Computed values

The reaction HF(g) → F(surface) + 1/2 H2(g) on F-covered NiAl(110) at a coverage of 13.0 F atoms/nm², starting from the clean surface (0.92 nm² cell) was studied in rev-vdW-DF2//r²SCAN+rVV10 (remark: r2SCAN+rVV10 missed its lab check; a rebuilt layer, which a real surface needn't reach), where its mean differential reaction energy over the range from zero to this coverage equals -1.56 eV.
Within RPBE//r²SCAN+rVV10, the reaction HI(g) → I(surface) + 1/2 H2(g) on I-adsorbed Al(111) (θ = 7.3 I/nm², initially adsorbate-free surface) (0.83 nm² cell) (remark: r2SCAN+rVV10 missed its lab check; a rebuilt layer, which a real surface needn't reach) is found to have a mean differential reaction energy over the range from zero to this coverage of -0.92 eV.
Within rev-vdW-DF2//r²SCAN+rVV10, the reaction O(surface) + H2S(g) → S(surface) + H2O(g) on initially bare amorphous HfO2, after replacing 2.5 O per nm² by S (1.20 nm² cell) (remark: not checked against measurements; a rebuilt layer, which a real surface needn't reach; one patch of a glass that a learned potential made) is found to have a mean differential reaction energy over the range from zero to this coverage of -0.08 eV and a mean differential reaction energy over the coverage step from 0.8 per nm² to this coverage of 0.04 eV.
Within RPBE//r²SCAN+rVV10, the reaction HF(g) → HF(surface, split or whole) on hydroxylated rutile SnO2(110), with 4.7 terminal OH and 4.7 bridging OH per nm², after adsorbing 1.6 HF per nm² (1.29 nm² cell) (remark: not checked against measurements; sensitive to the slab's thickness) is found to have a mean differential reaction energy over the range from zero to this coverage of -0.67 eV and a mean differential reaction energy over the coverage step from 0.8 per nm² to this coverage of -0.76 eV.